Within DD-PBE0 on HSE06 geometries, an Au substitutional on Al in wurtzite AlN (space group No. 186) (charge +1, spin 3/2, about C3v symmetry, nucleus: Al with 4 N at 1.87 to 1.91 Å, 3.15 Å from the atom with the most spin, mean of 3 alike) (remark: the isotropic part lacks core polarization) is found to have an a_iso(²⁷Al) of -3.17 MHz and a ²⁷Al dipolar hyperfine coupling b (A∥ = a_iso + 2b) of 0.48 MHz.